{"compound": "(110)-oriented InGa7O12 surface", "space_group": "P-1, no. 2", "method": "r2SCAN meta-GGA", "valence band maximum below the vacuum level [eV]": 7.1}
{"compound": "Fe5Co9NiSi5", "space_group": "Pmn21", "system": "(010) surface", "method": "r2SCAN meta-GGA", "remark": "on (010), O next to Fe, H to Co, Fe and Ni", "DFT-r2SCAN reaction barrier for H2O dissociation starting from the free molecule and clean surface [eV]": 0.18, "r²SCAN barrier height ΔE‡ for dissociating adsorbed H2O [eV]": 0.77, "r2SCAN transition-state energy for H2O dissociation [eV]": 0.18}
{"compound": "CaPbAlNbO6", "space_group": "R3, no. 146", "method": "HSE06 hybrid DFT", "theoretical energy band gap [eV]": 4.0}
{"compound": "MnRh2Zn", "space_group": "Fm-3m, no. 225", "method": "r2SCAN meta-GGA", "E_form [eV per atom]": -0.5}
{"compound": "CZSiS (Cu2ZnSiS4)", "space_group": "Pmn21, no. 31", "method": "the study of doping limits (r2SCAN, against HSE06's band edges)", "n-type doping limit below the CBM [eV]": 1.50, "p-type Fermi-level pinning energy above the valence-band maximum [eV]": 0.14, "larger of the doping-limit offsets EC − E_lim(n) and E_lim(p) − EV [eV]": 1.50}
{"compound": "TlRuTeO6", "space_group": "P-31c, no. 163", "method": "r2SCAN meta-GGA", "cell volume per atom [A^3/atom]": 16}
{"compound": "NbTeSe", "space_group": "P21/m", "method": "rev-vdW-DF2", "E_form [eV per atom]": -0.6}
{"compound": "KCu15Zn8Sn8S32", "space_group": "P-4, no. 81", "method": "r2SCANh", "net magnetic moment μ [μB/atom]": 0.0}
{"compound": "SbAsSeS2", "space_group": "P21/c, no. 14", "system": "S monovacancy", "method": "the study of a defect in HSE06 (with r2SCAN+rVV10's lattice and size correction)", "donor ionisation energy EC − ED calculated with HSE06 [eV]": 1.85, "HSE06 energy separation between the deepest anion vacancy level and the nearer band edge [eV]": 0.46}
{"compound": "Na2Hf6Ga3N4", "space_group": "P3m1, no. 156", "method": "r2SCAN+rVV10", "remark": "the magnetic order is undecided", "site magnetic moment (max.) [Bohr magnetons]": 0.11, "μ0M [T]": 0.04, "magnitude of the spin polarisation of the Fermi-level density of states [%]": 8}
{"compound": "Hf3AgTe", "space_group": "Cmcm", "method": "r2SCAN+rVV10", "cell volume per atom [A^3/atom]": 22}
{"compound": "V2Mo4O17", "space_group": "P-1", "system": "interstitial Cu", "method": "r2SCAN meta-GGA", "remark": "may include the filling of a band", "E_bind (single Cu interstitial) [eV]": 0.33}